Computed values

| Formula | Case | Theory | Magnetization integrated over the atomic spheres of the F at 6.61 fs [μB] | Magnetization integrated over the atomic spheres of the F at 14.26 fs [μB] | Magnetization integrated over the atomic spheres of the F at 23.14 fs [μB] | Magnetization integrated over the atomic spheres of the F at 33.64 fs [μB] | Magnetization integrated over the atomic spheres of the F at 45.64 fs [μB] | Magnetization integrated over the atomic spheres of the F at 60.64 fs [μB] |
|---|---|---|---|---|---|---|---|---|
| H/Si(110) (initially one H atop each surface Si) with 0.8 × 10¹⁴ cm⁻² of the H replaced by F | recoil ejection of F from the surface, outermost F atom with 1 F-Si bond to the surface, 7.016 eV recoil along the outward surface normal, 1.25 nm² cell, 0 K, single trajectory | r²SCAN molecular dynamics | 0.00 | 0.00 | 0.00 | 0.37 | 0.46 | 0.52 |